| compound | functional | remark | energy of formation [eV atom⁻¹] |
|---|---|---|---|
| 97.4SiO2-2.6Al2O3 glass (mol%) | r2SCAN | a learned potential made the glass | -2.914 |